Simulation summary

optB88-vdW//rev-vdW-DF2 predicts that the reaction Ir(CH2CHCHCH2)(Cp)* → Ir(Cp)* + CH2CHCHCH2* on Ir(111) precovered with 5.6 NH per nm² (slab area 1.61 × 10⁻¹⁴ cm² per cell) (remark: the same calculation in rev-vdW-DF2 missed its lab check on clean surfaces' barriers; the layer rearranges into a lower form than its reference; the layer has a lower arrangement that the search missed; counts from the reactant's rearranged layer; the top may be too high, as its layer is in a higher form than the reactant's; the search may have missed a lower arrangement of the layer; DFT didn't follow the whole path) has a reaction barrier measured from the adsorbed reactant of 2.27 eV. rev-vdW-DF2 gives CH$_{3}$CH$_{2}$OH* → CH$_{3}$CHOH* + H* on acac-precovered Mo(110) (2.3 acac/nm²) (1.75 nm² cell, acac: acetylacetonate) (remark: this method missed its lab check on clean surfaces' barriers; the layer has a lower arrangement that the search missed) a reaction barrier measured from the adsorbed reactant of 1.06 eV and a reverse activation energy relative to the separately adsorbed products of 1.07 eV. r²SCAN+rVV10//rev-vdW-DF2 predicts that the decomposition of surface-bound RuCl₄ to surface-bound RuCl₃ and Cl on Ru(0001) with 4.9 coadsorbed C₂H₅ per nm² (slab cell with a surface area of 1.02 nm²) (remark: the same calculation in rev-vdW-DF2 missed its lab check on clean surfaces' barriers; the layer rearranges into a higher form than its reference, and a lower one may exist; the layer has a lower arrangement that the search missed; the barrier may be too high, as the path starts above the reactants' lowest state; the search may have missed a lower arrangement of the layer; may be bound too weakly, as this method favours another spin) has a reaction barrier measured from the adsorbed reactant of 1.10 eV. RPBE//rev-vdW-DF2 gives the reaction Ni(tmeda)Cl2* → NiCl2* + tmeda* on Al/Ni-terminated NiAl(110) precovered with 7.3 CH3 per nm² (1.64 nm² cell, tmeda: tetramethylethylenediamine) (remark: DFT didn't follow the whole path; may be bound too weakly, as this method favours another spin; the reactant is unbound in this method, so this means little) a reaction barrier measured from the adsorbed reactant of 0.85 eV. rev-vdW-DF2 predicts that the reaction Al(iPr-amd)(CH3)* → Al(iPr-amd)* + CH3* on Al/Cu-terminated η2-CuAl(001) (axes b < c < a) (iPr-amd: N,N'-diisopropylacetamidinate) (remark: this method missed its lab check; the barrier may be far too high, as the path may not begin at the reactant's lowest pose) has a reaction barrier measured from the adsorbed reactant of 1.17 eV. r²SCAN+rVV10//rev-vdW-DF2 gives the reaction CH2CO* → CH2* + CO* on Rh(100) (remark: the same calculation in rev-vdW-DF2 missed its lab check) a reaction barrier measured from the adsorbed reactant of 0.77 eV and a transition-state energy referenced to the vapor-phase reactant of -1.86 eV. r²SCAN+rVV10//rev-vdW-DF2 predicts that the reaction Co(acac)2* → Co(CH3C(O)CHC(CH2)O)(acac)* + H* on Si-terminated CoSi2(111) precovered with 8.1 H per nm² (1.49 nm² cell, acac: acetylacetonate) (remark: the same calculation in rev-vdW-DF2 missed its lab check on clean surfaces' barriers; the layer has a lower arrangement that the search missed; may be bound too weakly, as this method favours another spin) has a reaction barrier measured from the adsorbed reactant of 0.66 eV, a transition-state energy referenced to the vapor-phase reactant of -1.11 eV and a transition-state energy relative to that on the clean surface, both referenced to the gas phase of 0.38 eV. r²SCAN+rVV10//rev-vdW-DF2 predicts that the elementary step *NH → *H + *N on the Al/Ru-terminated (110) surface of RuAl (remark: the same calculation in rev-vdW-DF2 missed its lab check; the slab's lower magnetic state isn't used) has a reaction barrier measured from the adsorbed reactant of 1.31 eV. r²SCAN+rVV10//rev-vdW-DF2 predicts that CH$_{2}$CH$_{2}$NCH$_{2}$* → CH$_{2}$CHNCH$_{2}$* + H* on the Al-terminated Ni$_{2}$Al$_{3}$(10-11) surface (remark: the same calculation in rev-vdW-DF2 missed its lab check) has a reaction barrier measured from the adsorbed reactant of 0.41 eV. r²SCAN+rVV10//rev-vdW-DF2 gives the reaction Ni(iPr-dad)2* → Ni(CH3CH(CH3)NCHCHNC(CH3)CH3)(iPr-dad)* + H* on Ni/Si-terminated NiSi(111) precovered with 2.6 Si per nm² (1.54 nm² cell, iPr-dad: 1,4-diisopropyl-1,4-diazabutadiene) (remark: the same calculation in rev-vdW-DF2 missed its lab check on clean surfaces' barriers; DFT didn't follow the whole path) a reaction barrier measured from the adsorbed reactant of 0.56 eV and a transition-state energy referenced to the vapor-phase reactant of -1.25 eV.